{"formula": "ZrCp(NMe2)3 adsorbed on fluorinated monoclinic HfO2(-111), with 18.3 F per nm²", "case": "0.76 intact molecules per nm²", "xc": "r²SCAN+rVV10", "remark": "partly dissociated, with a bond stretched by over 18%; the surface is metastable, as it has a lower form; a bond of the surface opens", "distortion energy of the surface on adsorption [eV]": 1.97, "deformation energy of the adsorbate [eV]": 1.27, "interaction term of the adsorption energy, with adsorbate and surface in their deformed geometries [eV]": -5.15, "nonlocal dispersion component of E_ads [eV]": -0.67}
{"formula": "N2 adsorbed on Ru(0001) precovered with 1 ML H in fcc hollows", "case": "0.99 intact molecules per nm²", "xc": "r²SCAN+rVV10", "distortion energy of the surface on adsorption [eV]": 0.00, "deformation energy of the adsorbate [eV]": 0.00, "interaction term of the adsorption energy, with adsorbate and surface in their deformed geometries [eV]": -0.11, "nonlocal dispersion component of E_ads [eV]": -0.09, "ΔZPE_ads [eV]": 0.01, "maximum harmonic frequency of the adsorbate [cm⁻¹]": 2423}
{"formula": "β-Si3N4(0001) surface bearing 6.0 NH2 and 6.0 NH per nm², with adsorbed HCHO", "case": "0.67 intact molecules per nm²", "xc": "r²SCAN+rVV10", "remark": "at best metastable, as a reacted form is lower in r2SCAN+rVV10", "distortion energy of the surface on adsorption [eV]": 0.04, "deformation energy of the adsorbate [eV]": 0.01, "interaction term of the adsorption energy, with adsorbate and surface in their deformed geometries [eV]": -0.45, "nonlocal dispersion component of E_ads [eV]": -0.14, "ΔZPE_ads [eV]": 0.06, "maximum harmonic frequency of the adsorbate [cm⁻¹]": 2958}
{"formula": "BiCl3 adsorbed on the clean Cu(111) surface", "case": "1.14 intact molecules per nm²", "xc": "r²SCAN+rVV10", "remark": "at best metastable, as a reacted form is lower in r2SCAN+rVV10", "distortion energy of the surface on adsorption [eV]": 0.05, "deformation energy of the adsorbate [eV]": 0.38, "interaction term of the adsorption energy, with adsorbate and surface in their deformed geometries [eV]": -1.18, "nonlocal dispersion component of E_ads [eV]": -0.55, "ΔZPE_ads [eV]": -0.01, "maximum harmonic frequency of the adsorbate [cm⁻¹]": 235}
{"formula": "SiH2Me2 adsorbed on α-cristobalite SiO2(101) with 4.9 single silanols per nm²", "case": "0.61 intact molecules per nm²", "xc": "r²SCAN+rVV10", "distortion energy of the surface on adsorption [eV]": 0.05, "deformation energy of the adsorbate [eV]": 0.02, "interaction term of the adsorption energy, with adsorbate and surface in their deformed geometries [eV]": -0.46, "nonlocal dispersion component of E_ads [eV]": -0.22}
{"formula": "AlMe2Cl adsorbed on the bare Pd(111) surface", "case": "0.95 intact molecules per nm²", "xc": "r²SCAN+rVV10", "remark": "partly dissociated, with a bond stretched by over 18%", "distortion energy of the surface on adsorption [eV]": 0.10, "deformation energy of the adsorbate [eV]": 2.36, "interaction term of the adsorption energy, with adsorbate and surface in their deformed geometries [eV]": -4.71, "nonlocal dispersion component of E_ads [eV]": -0.55}
{"formula": "NbCl5 adsorbed on bare monoclinic ZrO2(-111)", "case": "coverage 0.75 per nm², intact", "xc": "r²SCAN+rVV10", "distortion energy of the surface on adsorption [eV]": 1.75, "deformation energy of the adsorbate [eV]": 1.72, "interaction term of the adsorption energy, with adsorbate and surface in their deformed geometries [eV]": -6.83, "nonlocal dispersion component of E_ads [eV]": -0.67, "ΔZPE_ads [eV]": 0.02, "maximum harmonic frequency of the adsorbate [cm⁻¹]": 396}
{"formula": "I2 adsorbed on hydroxylated α-Al2O3(0001), with 15.3 bridging OH per nm²", "case": "coverage 0.73 per nm², intact", "xc": "r²SCAN+rVV10", "distortion energy of the surface on adsorption [eV]": 0.11, "deformation energy of the adsorbate [eV]": 0.03, "interaction term of the adsorption energy, with adsorbate and surface in their deformed geometries [eV]": -0.95, "nonlocal dispersion component of E_ads [eV]": -0.22, "ΔZPE_ads [eV]": 0.01, "maximum harmonic frequency of the adsorbate [cm⁻¹]": 192}
{"formula": "HCl adsorbed on Si0.5Ge0.5(100), with OH on each dimer's Si and H on its Ge, on alternate sides of the row", "case": "coverage 0.82 per nm², intact", "xc": "r²SCAN+rVV10", "remark": "one random arrangement of the alloy", "distortion energy of the surface on adsorption [eV]": 0.04, "deformation energy of the adsorbate [eV]": 0.04, "interaction term of the adsorption energy, with adsorbate and surface in their deformed geometries [eV]": -0.57, "nonlocal dispersion component of E_ads [eV]": -0.11, "ΔZPE_ads [eV]": 0.05, "maximum harmonic frequency of the adsorbate [cm⁻¹]": 2298}
{"formula": "1,3-dimethylimidazol-2-ylidene adsorbed on Mo(110), with half a layer of O in threefold hollows (2×1)", "case": "0.89 intact molecules per nm²", "xc": "r²SCAN+rVV10", "distortion energy of the surface on adsorption [eV]": 0.51, "deformation energy of the adsorbate [eV]": 0.23, "interaction term of the adsorption energy, with adsorbate and surface in their deformed geometries [eV]": -2.69, "nonlocal dispersion component of E_ads [eV]": -0.59}
{"formula": "acetic acid adsorbed on W(110), with half a layer of O in threefold hollows (2×1)", "case": "0.88 intact molecules per nm²", "xc": "r²SCAN+rVV10", "distortion energy of the surface on adsorption [eV]": 0.14, "deformation energy of the adsorbate [eV]": 0.31, "interaction term of the adsorption energy, with adsorbate and surface in their deformed geometries [eV]": -1.79, "nonlocal dispersion component of E_ads [eV]": -0.37}
{"formula": "H2 on rutile TiO2(110) with a chlorinated surface of 2.6 terminal and 2.6 bridging Cl per nm²", "case": "0.87 intact molecules per nm²", "xc": "r²SCAN+rVV10", "distortion energy of the surface on adsorption [eV]": 0.02, "deformation energy of the adsorbate [eV]": 0.00, "interaction term of the adsorption energy, with adsorbate and surface in their deformed geometries [eV]": -0.23, "nonlocal dispersion component of E_ads [eV]": -0.08, "ΔZPE_ads [eV]": 0.10, "maximum harmonic frequency of the adsorbate [cm⁻¹]": 4266}
{"formula": "HfCp2Cl2 adsorbed on Si(100)-(2×1), with one OH and one H on each dimer, and every OH on the same side of the row", "case": "0.85 intact molecules per nm²", "xc": "r²SCAN+rVV10", "distortion energy of the surface on adsorption [eV]": 0.24, "deformation energy of the adsorbate [eV]": 0.04, "interaction term of the adsorption energy, with adsorbate and surface in their deformed geometries [eV]": -1.09, "nonlocal dispersion component of E_ads [eV]": -0.51}
{"formula": "SiH4 adsorbed on 4H-SiC(000-1), with one H on each top C atom", "case": "coverage 1.02 per nm², intact", "xc": "r²SCAN+rVV10", "distortion energy of the surface on adsorption [eV]": 0.00, "deformation energy of the adsorbate [eV]": 0.00, "interaction term of the adsorption energy, with adsorbate and surface in their deformed geometries [eV]": -0.16, "nonlocal dispersion component of E_ads [eV]": -0.12, "ΔZPE_ads [eV]": 0.02, "maximum harmonic frequency of the adsorbate [cm⁻¹]": 2237}
{"formula": "SiMe4 adsorbed on bare Ge(100), with buckled dimers (p(2×2))", "case": "0.78 intact molecules per nm²", "xc": "r²SCAN+rVV10", "distortion energy of the surface on adsorption [eV]": 0.01, "deformation energy of the adsorbate [eV]": 0.02, "interaction term of the adsorption energy, with adsorbate and surface in their deformed geometries [eV]": -0.50, "nonlocal dispersion component of E_ads [eV]": -0.29}
{"formula": "O3/fluorinated rutile-SnO2(110) (F_t 4.7 nm⁻², F_br 4.7 nm⁻²)", "case": "0.78 intact molecules per nm²", "xc": "r²SCAN+rVV10", "distortion energy of the surface on adsorption [eV]": 0.05, "deformation energy of the adsorbate [eV]": 0.00, "interaction term of the adsorption energy, with adsorbate and surface in their deformed geometries [eV]": -0.41, "nonlocal dispersion component of E_ads [eV]": -0.18, "ΔZPE_ads [eV]": 0.04, "maximum harmonic frequency of the adsorbate [cm⁻¹]": 1228}